Calculated properties

A Zn atom (bonded to 4 O; 3.36 Å from the defect) at an O vacancy (charge +2; the missing O was bonded to 2 In and 1 Zn; nearest metals In at 2.1 Å, Zn at 2.4 Å, In at 3.0 Å, Zn at 3.0 Å and In at 3.2 Å) in a-In-Zn-O (cation ratio In:Zn = 2:1) was studied in LAK on r2SCAN geometries (remark: such values missed their lab check; a learned potential made the glass; includes a lasting rearrangement of the glass), where its zinc-67 quadrupolar coupling C_Q equals -30.9 MHz.
the Mo/o-Hf0.5Zr0.5O2/Mo stack in short circuit ((001)-oriented Pca2_1 film, (110)-oriented metal) (8 cation planes thick, ordered alloy, bcc Mo strained to fit the film, abrupt single-domain model, polarization counted from cubic fluorite, with Sc in place of all the outermost cations and 1/2 O removed for each outermost cation at its top interface, at the bottom electrode) was studied in TASK on r2SCAN+rVV10 geometries (remark: the same calculation in r2SCAN+rVV10 missed its lab check; includes any change in the interface's bonding), where its Φ_n(P away from electrode) − Φ_n(P toward electrode) equals -0.03 eV.
Within DFT (r2SCAN), a Ga atom (neighbours O at 1.82, 1.83 and 1.90 Å; H at 1.70 Å; nearest metal Zn at 3.08 Å; 1.7 Å from the defect) at an O vacancy holding one H (charge +1; as H on metal; the missing O was bonded to 1 Ga and 2 Zn; nearest metals Zn at 1.8 Å, Ga at 1.8 Å, Ga at 2.8 Å, Zn at 2.9 Å and Zn at 3.4 Å) in amorphous 1:3:6 indium-gallium-zinc oxide (remark: such values missed their lab check; a learned potential made the glass) is found to have a NQCC C_Q for Ga-71 of -18.1 MHz and an electric field gradient asymmetry parameter of 0.81.
Within r2SCAN+rVV10, a surface Si atom (bonded to Si and 4 Ti, and to B of the adsorbate; 0.2 Å below the adsorbate-free surface's top heavy atom) beside intact adsorbed BMe3 on clean (001)-oriented C54 TiSi2 surface (surface concentration Γ = 0.64 nm⁻²) (remark: the thin slab distorts; the surface is metastable, as it has a lower form; a bond of the surface opens) is found to have a d(Si–Si) of 2.37 angstrom, a length of the shortest silicon–titanium bond of 2.52 angstrom, a longest Si–Ti bond length of 2.80 angstrom and a d(Si–B_ads) of 2.15 angstrom.
the cleavage of the Ge–Ge bond in Ge(OH)2F-GeH3 (Ge cluster model) by F⁻ in aqueous solution (3 added explicit waters, c(etchant) = 1 mol/L, along the associative path) was studied in PBE0-D3(BJ)/SMD//B3LYP-D4 (remark: this method missed its lab check), where its Gibbs free energy change ΔG from the free reactants to the 3rd intermediate (bond broken, central atom bearing a new group) at 25 °C equals 114.1 kJ/mol, its fourth transition-state free energy with respect to infinitely separated reactants (2 hydrogen transfers, 25 °C) equals 121.9 kJ/mol and its G(product complex) − G(separated reactants) at 25 °C equals 9.0 kJ/mol.
a regular Si-Si bond near the interface of SiO2 on relaxed Si0.25Ge0.75(001) (0.7 Å into the Si0.25Ge0.75 from interface 2, total charge 0, reaction: Si-Si + H2O → Si-OH + H-Si) was studied in hybrid DFT (HSE06) (remark: one path at one site in one model; the bonds that change differ from those named; not checked against measurements), where its TS energy referenced to the separated reactants, neutral site and gas-phase H2O equals 2.12 eV and its final-state energy, E_FS, with the bare neutral site and H2O in the gas phase as the energy zero equals 0.58 eV.
the pre-reaction complex of the gas-phase oxidative addition Ru(CH2CHCH2)2 + CH3CH2I → Ru(CH2CHCH2)2(C2H5)I (in the singlet electronic state) was studied in PW6B95-D3(BJ)//ωB97X-D3(BJ) (remark: not checked against measurements), where its relative enthalpy at 298 K (vs. separated reactants) equals -76.3 kJ/mol.
The reaction Si-O + HBr → Si-Br + H-O of one molecule with one Si-O bond in amorphous Hf2Si2O5N2 (at one 1.61 Å bond picked for a low transition state, with the attacked Si bonded to 3 O and 1 N, and the leaving O to 2 Si at an angle of 176° to the bond) was studied in PBE0-D3(BJ) on r2SCAN+rVV10 geometries (remark: the same calculation in r2SCAN+rVV10 missed its lab check on reaction energies; a learned potential made the glass; other bonds change too; the search is unsure in glasses with a metal; the attacked bond doesn't fully break), where its ΔE_r with respect to the isolated gas molecule and the empty glass host (exothermic if < 0) equals 0.84 eV.
the second transition state in the aqueous cleavage of the Si-O bond of Si(CH3)2(OH)-OSiH3 (a cluster model of a low-k organosilicate) by HO2⁻ (keeping its O-O bond) (3 further explicit waters, etchant at 1 mol/L, associative path; at this point: Si-O breaks) was studied in ωB97M-V/SMD//B3LYP-D4, where its WBI(Si–O_leaving) equals 0.20, its IAO charge on the central Si atom equals 1.66 e and its intrinsic atomic orbital (IAO) charge of the departing oxygen equals -1.02 e.
Within rev-vdW-DF2, the reaction CH2CHCH2* → CH2CHCH* + H* on Al/Cu-terminated θ-CuAl2(101) (remark: this method missed its lab check; the surface itself rearranges) is found to have an E_TS − E_IS, with the adsorbed reactant as initial state of 1.25 eV.
Within hybrid DFT (HSE06), the nitrogen–chlorine complex (N_O–Cl_O) in alpha-alumina in R-3c (charge +1, spin 1/2, about C1 symmetry, nucleus: O with 4 Al at 1.86 to 2.00 Å, 2.64 Å from the atom with the most spin) is found to have an isotropic ¹⁷O HFCC of -15.3 MHz, an anisotropic ¹⁷O hyperfine coupling constant b (A∥ = a + 2b) of -6.75 MHz, a ¹⁷O quadrupole coupling constant of 2.30 MHz, an asymmetry parameter η of 0.47, an integrated spin magnetization in the atom's Voronoi volume of 0.038 electrons and a s contribution to the site's PAW-sphere spin magnetisation of 0.002 electrons.
Within HSE06 on r2SCAN geometries, an O atom (bonded to 3 In; 3.07 Å from the defect) at an O vacancy with one H 3.3 Å away (charge -1; as H on metal; the missing O was bonded to 1 In and 2 Ga; the metals nearest to the vacant site are In at 1.5 Å, Ga at 1.7 Å, Ga at 2.7 Å, Ga at 3.5 Å and In at 3.7 Å) in a-In-Ga-O (cation ratio In:Ga = 1:1) (remark: such values missed their lab check; a learned potential made the glass; metals trap two of the electrons, and in HSE06 such forms are almost never as stable as charge +1) is found to have a ¹⁷O C_Q of 5.46 MHz.
Within PBEsol (partly with r2SCAN force constants) + T-matrix and Boltzmann transport, sulfur replacing oxygen in ZnInGaO4 (indium gallium zinc oxide) in R3m (ordered configuration, O site (1 Ga, 3 Zn neighbors), charge state q = 0, n_def = 1 × 10²⁰ cm⁻³) (remark: the same calculation in r2SCAN missed its lab check; the real, disordered material conducts heat much less well) is found to have an average phonon-defect scattering rate at 0.5 THz of 0.0047 ns⁻¹.
a perfect crystal of hcp Ru (smallest cell, too small to slip, elongated along the normal to (11-22) at 0 K without lateral cell relaxation or shear, tensile stress counted positive) was studied in DFT-PBEsol, where its σ_nn(ε = 0%) equals 0.1 GPa, its σ_nn(ε = 3%) equals 16.8 GPa, its σ_nn(ε = 6%) equals 29.4 GPa, its σ_nn(ε = 9%) equals 38.6 GPa, its σ_nn(ε = 12%) equals 44.8 GPa and its σ_nn(ε = 15%) equals 48.8 GPa.
Within r2SCAN+rVV10, orthorhombic antipolar Hf0.5Zr0.5O2 (space group No. 61, Pbca) containing calcium on 6.25% of its cation sites and charge-balancing oxygen vacancies on 3.12% of its O sites (ε_xx = ε_yy = -2% referred to the polar phase's (001) plane, this phase's own lowest-energy orientation, one SQS realization, Hf15Zr15Ca2O62) is found to have a crystal volume per cation-sublattice site of 33.55 Å^3 and a mean of the two in-plane normal stresses (positive in tension) of -0.5 GPa.
Within PBE0-D3(BJ)//ωB97X-D3(BJ), the gas-phase ligand exchange Ir(Me-amd)(CO)2 + SiH3N(CH3)2 → Ir(N(CH3)2)(CO)2 + SiH3N(C(CH3)(NCH3))(CH3) (Me-amd: N,N'-dimethylacetamidinate) (remark: not checked against measurements; a far lower saddle may exist) is found to have a ΔH_TS (298 K, singlet, step 1 of 2, vs. separated reactants) of 28.2 kJ/mol.
Vanadium replacing hafnium in monoclinic hafnium oxide (charge -1, spin 1, about C1 symmetry, nucleus: O with 3 Hf at 2.12 to 2.22 Å and 1 V at 2.15 Å, 2.15 Å from the atom with the most spin) was studied in hybrid DFT (HSE06), where its isotropic ¹⁷O HFCC equals 1.77 MHz, its anisotropic ¹⁷O hyperfine coupling constant b (A∥ = a + 2b) equals -1.18 MHz, its ¹⁷O quadrupole coupling constant equals -0.91 MHz, its asymmetry parameter η equals 0.64, its integrated spin magnetization in the atom's Voronoi volume equals 0.011 electrons and its s contribution to the site's PAW-sphere spin magnetisation equals -0.001 electrons.
Within r2SCAN ΔSCF on r2SCAN+rVV10 geometries, an F atom (in F5Mo; bonded to Mo, and to Sn of the surface) of reacted MoF6 (split into F5Mo (on O and Sn) and F (on Sn)) on bare (110) surface of rutile SnO2 (surface concentration Γ = 0.78 nm⁻²) (remark: not checked against measurements; other products may be lower; less sure, as electrons probably drifted into a level that the hole pulls down) is found to have a F 1s BE shift (reference: F attached to Mo in MoF6 vapor) of -1.10 eV and a final-state relaxation contribution to the F 1s chemical shift from fluorine bonded to molybdenum in the free MoF6 molecule of -1.03 eV.
Within ωB97M-V/SMD//B3LYP-D4, transition state no. 3 for the aqueous hydrolysis of the Si-O bond in the SiO2 cluster model Si(OH)F2-OSiH3 by H2O (1 further explicit water, in pure water, associative path; at this point: H transfer) is found to have a WBI(Si–O_leaving) of 0.54, an IAO charge on the central Si atom of 1.96 e and an intrinsic atomic orbital (IAO) charge of the departing oxygen of -0.91 e.
Within DFT (r2SCAN), substitutional tin on an nickel site in a-Ni55W45 (site-averaged) (remark: not checked against measurements; a learned potential made the glass) is found to have a substitutional formation energy referenced to bulk Sn and bulk Ni of 0.84 eV.
a polar o-phase (Pca21) ZrO2 (111) layer between two grounded Au (111) contacts (6 cation monolayers, single-domain state, abrupt contacts to face-centred cubic Au strained onto the film, P defined relative to centrosymmetric cubic fluorite) was studied in PBEsol on r2SCAN+rVV10 geometries (remark: not checked against measurements; the electrode is strained by up to 6.8%; an electrode reconstructed), where its out-of-plane electric field E_z inside the film (negative if antiparallel to P) equals -1.9 MV/cm.
The fluorine–aluminum complex (F_O–Al_Y) in cubic yttrium oxide (charge +1, C1 symmetry, atom: the defect's Al, with 4 O as neighbours) was studied in DFT (r2SCAN), where its on-site force constant along the stiffest axis (all other atoms fixed) equals 20.5 eV/Å², its on-site force constant along the intermediate principal axis (all other atoms fixed) equals 17.4 eV/Å² and its lowest eigenvalue of the single-atom Hessian (all other atoms frozen) equals 15.2 eV/Å².
A gold interstitial defect in α-gallium nitride (charge 0, spin 1/2, about C1 symmetry, nucleus: Ga with 2 N at 1.90 to 1.91 Å, 1 Au at 2.29 Å and 3 Ga at 2.50 to 2.72 Å, part of the defect and with the most spin) was studied in hybrid DFT (HSE06), where its C_Q(⁶⁹Ga) equals -41.7 MHz, its asymmetry parameter η equals 0.70, its integrated spin magnetization in the atom's Voronoi volume equals 0.384 electrons, its s contribution to the site's PAW-sphere spin magnetisation equals 0.149 electrons, its net p-electron spin within the atom's projector augmented-wave sphere equals 0.146 electrons and its d-orbital spin population in the atom's PAW sphere equals 0.011 electrons.
Fe-on-Ga substitution near the SiO2/polar GaN interfaces (depth 3.2 Å in the GaN, Ga-polar (0001) face against SiO2, interface 1) was studied in TASK (remark: one site in one model; one charge is only metastable), where its Fermi level position above the GaN VBM where the stable charge state changes between +1 and 0 equals -0.24 eV.
antipolar orthorhombic (Pbca) HfO2 with Sc on 12.5% of the cation sites and Mo on 6.25% of the cation sites (stress-free, one quasi-random Hf26Sc4Mo2O64 cell) was studied in HSE06 on r2SCAN+rVV10 geometries (remark: not checked against measurements), where its shift of the highest occupied level from its position in the polar Pca2_1 phase, using anion alignment equals -0.10 eV and its conduction-band-minimum shift from the polar Pca21 phase's value, anion-aligned equals -0.10 eV.
Within r2SCAN+rVV10//rev-vdW-DF2, the CH3O adsorbate on the Ir(211) slab with a pre-existing adlayer of 1.6 Cp rings/nm² (lateral cell area: 1.82 nm²) (remark: the same calculation in rev-vdW-DF2 missed its lab check on clean surfaces) is found to have an E_form (ref. CH4(g), H2O(g), H2(g)) of 0.35 eV.
Within r2SCAN+rVV10, Hf0.25Zr0.75O2:Ti (Pca2₁, Ti on 3.12% of cation sites) (unstressed, a single quasi-random Zr24Hf7TiO64 supercell, uniform P reversal in which polar and spacer layers trade places) (remark: another path to the same state is lower) is found to have a volume per cation site at the transition state of 35.91 Å^3 and a computed band-gap energy (at the transition state) of 3.91 eV.
a rutile-based superlattice of TiO2 and HfO2 layered parallel to the (100) plane (7 cation planes alternating with 1, zero external stress, symmetry P2/m, a, b, c directions of undistorted rutile) was studied in PBEsol on r2SCAN+rVV10 geometries (remark: not checked against measurements; the rutile cell can't hold a distortion that may lower it), where its mean Z*_aa(Ti) equals 6.05 e, its bb component of the Born effective charge tensor averaged over Ti sites equals 6.29 e, its mean Z*_cc(Ti) equals 7.64 e, its mean Z*_aa(Hf) equals 7.32 e, its bb component of the Born effective charge tensor averaged over Hf sites equals 5.92 e and its mean Z*_cc(Hf) equals 6.10 e.
Within rev-vdW-DF2, the reaction Ru(chd)(CO)3* → Ru(CO)3* + chd* on Al/Ru-terminated RuAl(110) (chd: 1,3-cyclohexadiene) (remark: this method missed its lab check; a lower path, on which other bonds change too, may exist; the barrier may be far too high, as the path may not begin at the reactant's lowest pose; DFT didn't follow the whole path) is found to have an E_TS − E_IS, with the adsorbed reactant as initial state of 1.76 eV and an E_TS relative to the gas-phase reactant of -2.02 eV.
an O vacancy in the interfacial region between an amorphous Al2O3 film and the SnO(001) substrate (d = 2.8 Å from interface 2 into SnO, NN: 4 Sn) was studied in TASK (remark: one site in one model; shallow levels aren't counted), where its sole stable charge state within the SnO band gap equals 0.00 e.
Within RPBE at r2SCAN's lattice, As on Te's site next to P on Te's site in zinc-blende CdTe in F-43m (charge +2, C1 symmetry) (remark: the defect has a further local mode, which wasn't calculated) is found to have a defect bond length d_P-As from a single-k-point calculation in the 64-site supercell of 2.351 angstrom.
Within HSE06 (partly with r2SCAN force constants) + T-matrix and Boltzmann transport, sodium replacing silicon in zinc blende GeSi in F-43m (ordered structure, neutral charge state with 1 unpaired electron, defect concentration 1×10²⁰ cm⁻³) (remark: the same calculation in r2SCAN missed its lab check; leaves out scattering by the defect's spin or reorientation; may not be converged in the phonon mesh; the change in the bonds probably reaches beyond the atoms calculated; rough, as its spin state depends on the k-points; the real, disordered material conducts heat much less well; rough, as an atom is too loosely held to be harmonic) is found to have a lattice thermal conductivity κ_L at 200 K of 35.3 W m⁻¹ K⁻¹, a lattice thermal conductivity κ_L at 400 K of 26.5 W m⁻¹ K⁻¹ and a lattice thermal conductivity κ_L at 600 K of 21.9 W m⁻¹ K⁻¹.